monoclinic NdTm3S6 (P21/m, No. 11) | r2SCAN | energy separation ΔE to the next valence band: 0.33 eV
BaEr4Si5O17 (P21/m) | r2SCAN | energy separation ΔE to the next valence band: 0.00 eV
cubic Fr2PmAgBr6 (Fm-3m, No. 225) | r2SCAN+rVV10 | energy separation ΔE to the next valence band: 0.00 eV
ferroelectric orthorhombic zirconium dioxide | r2SCAN | energy separation ΔE to the next valence band: 0.07 eV
triclinic Rb3H3As2O8 (P1, No. 1) | r2SCAN | energy separation ΔE to the next valence band: 0.14 eV
orthorhombic Rb2Pt3Te4 (Fmmm, No. 69) | r2SCAN+rVV10 | energy separation ΔE to the next valence band: 0.42 eV
triclinic C12H15Cl2CoN4O (P-1, No. 2) | r2SCAN+rVV10 | energy separation ΔE to the next valence band: 0.00 eV
monoclinic Cu2S2O7 (C2/c, No. 15) | r2SCAN | energy separation ΔE to the next valence band: 0.02 eV